DFT results

## polar orthorhombic zirconia, Re dopant on a Zr site
r2SCAN results
dNN(Re–O) at q = -5: 2.03 Å
off-centre displacement of the Re atom at charge -5: 0.97 Å